First-principles data

r2SCAN predicts that orthorhombic MoCoP2 in Pnma has a bare conduction-electron plasma energy Ep of 2.88 eV, a lowest principal unscreened plasma frequency of 2.31 eV, a lowest-energy plasmon of 22.56 eV, a solar absorptance αs (opaque) of 50 %, a luminous transmittance T_lum for a 10 nm thin film of 23 % and a width of the hyperbolic region of 0.00 eV.
r2SCAN predicts that Ba2Mo3As3 in P-6m2 has a bare conduction-electron plasma energy Ep of 1.74 eV, a lowest principal unscreened plasma frequency of 0.92 eV, a lowest-energy plasmon of 12.16 eV, an onset of interband transitions of 0.49 eV, a solar absorptance αs (opaque) of 58 % and a luminous transmittance T_lum for a 10 nm thin film of 27 %.
r2SCAN gives tetragonal MgZrRh2 in P4/mmm a bare conduction-electron plasma energy Ep of 3.26 eV, a lowest principal unscreened plasma frequency of 3.13 eV, a lowest-energy plasmon of 14.19 eV, a solar absorptance αs (opaque) of 43 %, a luminous transmittance T_lum for a 10 nm thin film of 23 % and a width of the hyperbolic region of 0.00 eV.
r²SCAN+rVV10 gives monoclinic CaY2ScBi4 in P2/m a bare conduction-electron plasma energy Ep of 2.92 eV, a lowest principal unscreened plasma frequency of 2.69 eV, a lowest-energy plasmon of 13.69 eV, a solar absorptance αs (opaque) of 58 %, a luminous transmittance T_lum for a 10 nm thin film of 41 % and a width of the hyperbolic region of 0.00 eV.
r2SCAN predicts that orthorhombic YZnAl2 in Cmcm has a bare conduction-electron plasma energy Ep of 3.10 eV, a lowest principal unscreened plasma frequency of 2.56 eV, a lowest-energy plasmon of 14.08 eV, a solar absorptance αs (opaque) of 41 %, a luminous transmittance T_lum for a 10 nm thin film of 16 % and a width of the hyperbolic region of 0.00 eV.
r2SCAN predicts that orthorhombic ordered Zr0.5Ti0.5 in Pmc2_1 has a bare conduction-electron plasma energy Ep of 2.12 eV, a lowest principal unscreened plasma frequency of 1.59 eV, a lowest-energy plasmon of 9.42 eV, a plasmonic figure of merit −ε′/ε″ at 633 nm of 0.06, a solar absorptance αs (opaque) of 37 % and a luminous transmittance T_lum for a 10 nm thin film of 16 %.
r2SCAN gives hexagonal Y2RuAl3 in P6_3/mmc a bare conduction-electron plasma energy Ep of 2.47 eV, a lowest principal unscreened plasma frequency of 2.21 eV, a lowest-energy plasmon of 15.46 eV, a solar absorptance αs (opaque) of 44 %, a luminous transmittance T_lum for a 10 nm thin film of 21 % and a width of the hyperbolic region of 0.00 eV.
r2SCAN predicts that orthorhombic La2AgAuZn4 in Amm2 has a bare conduction-electron plasma energy Ep of 3.80 eV, a lowest principal unscreened plasma frequency of 3.42 eV, a lowest-energy plasmon of 12.24 eV, a plasmonic figure of merit −ε′/ε″ at 633 nm of 0.20, a solar absorptance αs (opaque) of 37 % and a luminous transmittance T_lum for a 10 nm thin film of 24 %.
r2SCAN predicts that monoclinic Y6P2TeSe3 in C2/m has a bare conduction-electron plasma energy Ep of 2.67 eV, a lowest principal unscreened plasma frequency of 1.89 eV, a lowest-energy plasmon of 2.07 eV, a photon-energy span of the clear window above the plasmon of 0.00 eV, a plasmonic figure of merit −ε′/ε″ at 633 nm of 0.29 and a solar absorptance αs (opaque) of 51 %.
r2SCAN gives orthorhombic MgNiZn4 in Pmma a bare conduction-electron plasma energy Ep of 5.92 eV, a lowest principal unscreened plasma frequency of 5.48 eV, a lowest-energy plasmon of 12.33 eV, a plasmonic figure of merit −ε′/ε″ at 633 nm of 0.16, a solar absorptance αs (opaque) of 29 % and a luminous transmittance T_lum for a 10 nm thin film of 15 %.
r2SCAN gives CaMg3Zn3 in P63/m a bare conduction-electron plasma energy Ep of 4.34 eV, a lowest principal unscreened plasma frequency of 4.14 eV, a lowest-energy plasmon of 11.80 eV, a plasmonic figure of merit −ε′/ε″ at 633 nm of 1.1, a solar absorptance αs (opaque) of 23 % and a luminous transmittance T_lum for a 10 nm thin film of 20 %.
r2SCAN gives L12 Ag3Au in Pm-3m a bare conduction-electron plasma energy Ep of 8.52 eV, a plasmonic figure of merit −ε′/ε″ at 633 nm of 9.4, a solar absorptance αs (opaque) of 12 %, a luminous transmittance T_lum for a 10 nm thin film of 58 % and an average interband dielectric loss factor ε″ over the 800–2500 nm band of 15.
r²SCAN+rVV10 gives monoclinic La4BBrCl4 in C2/m a bare conduction-electron plasma energy Ep of 1.95 eV, a lowest principal unscreened plasma frequency of 0.74 eV, a lowest-energy plasmon of 10.78 eV, a solar absorptance αs (opaque) of 75 %, a luminous transmittance T_lum for a 10 nm thin film of 70 % and a width of the hyperbolic region of 0.27 eV.
r2SCAN predicts that SrAgSi in I-4m2 has a bare conduction-electron plasma energy Ep of 2.88 eV, a lowest principal unscreened plasma frequency of 2.66 eV, a lowest-energy plasmon of 4.83 eV, a photon-energy span of the clear window above the plasmon of 0.00 eV, a plasmonic figure of merit −ε′/ε″ at 633 nm of 0.14 and a solar absorptance αs (opaque) of 48 %.
r2SCAN gives orthorhombic Ca2Ni2Ga in Immm a bare conduction-electron plasma energy Ep of 4.08 eV, a lowest principal unscreened plasma frequency of 2.35 eV, a lowest-energy plasmon of 11.74 eV, a plasmonic figure of merit −ε′/ε″ at 633 nm of 0.24, a solar absorptance αs (opaque) of 40 % and a luminous transmittance T_lum for a 10 nm thin film of 33 %.
r2SCAN gives tetragonal SrMg4In8 in I4/mmm a bare conduction-electron plasma energy Ep of 6.12 eV, a lowest-energy plasmon of 11.13 eV, a plasmonic figure of merit −ε′/ε″ at 633 nm of 0.78, a solar absorptance αs (opaque) of 20 %, a luminous transmittance T_lum for a 10 nm thin film of 14 % and a width of the hyperbolic region of 0.00 eV.